Simulation summary

We ran r²SCAN on LiBiMgO4 in Imma and found that its bulk modulus K is 105 GPa.
When Hf3GaC in Pm-3m is calculated with r²SCAN, the bulk modulus K is 156 GPa.
When Pd6Au2Al in P42/mnm is calculated with r²SCAN, the bulk modulus K is 170 GPa.
We ran r²SCAN on BaLaAuS3 in Pnma and found that its bulk modulus K is 42 GPa.
We ran r²SCAN on Cu2GeSe4 in I-42m and found that its bulk modulus K is 40 GPa.
When Sr2Pt2Cu in Immm is calculated with r²SCAN, the bulk modulus K is 77 GPa.
We ran r²SCAN+rVV10 on Pr4HgSe3 in I4/mmm and found that its bulk modulus K is 73 GPa.
We ran r²SCAN on CrB-type ThIr and found that its bulk modulus K is 139 GPa.
When ZrCu6Si2 in P4/mmm is calculated with r²SCAN, the bulk modulus K is 157 GPa.
When Li5Ag4 in I4/mmm is calculated with r²SCAN, the bulk modulus K is 44 GPa.
We ran r²SCAN+U on V2Mo2O11 in R-3m and found that its bulk modulus K is 58 GPa.
We ran r²SCAN on Ba3SrSb2O9 in P-1 and found that its bulk modulus K is 94 GPa.